cyclo[C(CH2CH3)CH(O)CHCHCHCH]* + O* → cyclo[C(CH2CH2)CH(O)CHCHCHCH]* + OH* on Ru(10-11) by harmonic transition-state theory on optB88-vdW//rev-vdW-DF2 (remark: the same calculation in rev-vdW-DF2 missed its lab check on barriers) => log10 of the forward rate constant in site⁻¹ s⁻¹ at 200 °C and unit coverages -2.1, log10 of the forward rate constant in site⁻¹ s⁻¹ at 300 °C and unit coverages 0.4, log10 of the forward rate constant in site⁻¹ s⁻¹ at 400 °C and unit coverages 2.1, log10(k_rev/s⁻¹) at 300 °C, per site at unit coverages 3.7